Nd4Mg3Co2 [P2/m], compare: elements
functional: RPBE
remark: 4f moments left out
largest atomic magnetic moment calculated with the RPBE functional: 0.56 μ_B